Computed values

formula & symmetry & case & theory & remark & result & observed \\
\hline
trigonal SrSbAsO₆(11-20) surface & #149 & 5.1 Å thin film & HSE06 & - & IP 7.5 eV & - \\
BaPdAgZn & R3m & - & AM05 & - & computed band-gap energy 0.0 eV & - \\
rhombohedral Zr₃C(11-20) surface & #166 & 8.1 Å thin film & PBEsol & - & surface formation energy 2.2 J m⁻² & - \\
tetragonal Mn₂NbHf & #123 & point defect W_{Nb}, 1 out of 8 & r²SCAN+rVV10 & - & electronic density of states near the Fermi level (within about 0.4 eV) 0.667 states/eV per atom; electron spin polarization in an energy window around EF -45.73 %; net spin magnetic moment per cell 3.631 μB; highest spin moment of any atom 0.521 μB & - \\
Zr3NiSi3 & C2/m & - & HSE06 & - & formation energy -1.0 eV/atom & - \\
MnGaGe & P4/nmm & - & optB86b-vdW & - & electronic density of states near the Fermi level (within about 0.4 eV) 0.585 states/eV per atom; electron spin polarization in an energy window around EF -2.22 %; highest spin moment of any atom 2.299 μB & ordered moment = 1.66 μB (Cu2Sb type, for Mn, M(I) site) \\
monoclinic Sr₂H₃B₅O₁₁ & #5 & neutral point defect V_{H} (1-fold site), 42-atom simulation cell & HSE06 & - & computed largest gap near EF 3.765 eV; computed gap between the highest occupied and lowest unoccupied levels 3.765 eV; net spin magnetic moment per cell 1 μB; highest spin moment of any atom 0.686 μB & - \\
Sr3CaZr4O12 & Pm & - & rSCAN & - & strong optical absorption onset E_onset at 10 μm⁻¹ 4.804 eV; reflectance R at λ = 589 nm 12.83 %; index of refraction at 589 nm 2.116; imaginary part of the refractive index at 589 nm 0.000; index of refraction at 193 nm 2.467; imaginary part of the refractive index at 193 nm 1.085 & - \\
MAX-phase GaTi₂C & - & point defect Pb_{Ti}, 1 out of 16 & PET-MAD-S 1.6 (machine-learned potential) & - & substitution energy 4.7 eV & - \\
monoclinic ordered PbS₀.₇₅Se₀.₂₅(010) surface & #11 & 10.5 Å thin film & r2SCAN & - & electron affinity 3.7 eV & - \\
laurionite-type SrHOI & - & - & r²SCAN+D3(BJ) & - & cell volume per atom 22 Å³/atom & - \\
InGeO3 & P-31m & Al substituting for Ge, 1 in 6 & HSE06 & doubtful & computed largest gap near EF 1.321 eV & - \\
monoclinic HgMg₅O₆ & #12 & - & rev-vdW-DF2 & - & electron effective mass 0.32 m₀ & - \\
trigonal ordered Hf₁.₅Zr₀.₅CS & #156 & - & PBEsol & - & electronic density of states near the Fermi level (within about 0.4 eV) 0.199 states/eV per atom & - \\
tetragonal Sn₄PSe₃(100) surface & #139 & 5.8 Å thin film & LDA & doubtful: it includes the strain energy of another functional's geometry & surface formation energy 0.3 J m⁻² & - \\
monoclinic Ti₃Br₅Cl & #8 & - & LDA & - & hole effective mass (harmonic mean over directions) 0.887 m₀ & - \\
orthorhombic GaHf₃C & #63 & neutral point defect V_{C}, 30-atom simulation cell, with respect to the elemental phases & SCAN+rVV10 & doubtful: it includes the strain energy of another functional's geometry & E_f 3.2 eV & - \\
orthorhombic Al₃Cu₂CoZrSc₂(010) surface & #38 & 5.7 Å thin film & HISS & - & computed band-gap energy 0.0 eV & - \\
monoclinic WYO₄ & #15 & neutral point defect Hᵢ, 24-atom simulation cell & BLYP & - & electronic density of states near the Fermi level (within about 0.4 eV) 0.314 states/eV per atom & - \\
orthorhombic Al₄Ba₃(100) surface & #71 & 11.4 Å thin film & PBEsol & - & average nearest-neighbor distance ⟨dNN⟩ 2.963 Å; slab thickness d between the centres of the outermost atoms 9.327 Å; shortest interatomic distance d_min 2.543 Å & - \\
monoclinic Ga₂InP₃ & #6 & point defect As_{P} (site 6 of 6), 1 out of 12 & r2SCAN & - & substitution energy 0.1 eV & - \\
cubic Cr₄InAuS₈ & #216 & neutral point defect Au_{Cr}, 28-atom simulation cell & LDA & doubtful: the moment doesn't fit the electron count, so bands are partly filled on this k-mesh & net spin magnetic moment per cell 19.12 μB; highest spin moment of any atom 2.868 μB & - \\
rhombohedral Ni₂CaP₂O₈ & #148 & - & DD-RSH-CAM & - & computed largest gap near EF 8.212 eV; computed gap between the highest occupied and lowest unoccupied levels 8.212 eV; highest spin moment of any atom 1.857 μB & - \\
rhombohedral WMoPbK₂O₈ & #160 & - & PET-MAD-S 1.6 (machine-learned potential) & - & cell volume per atom 17 Å³/atom & - \\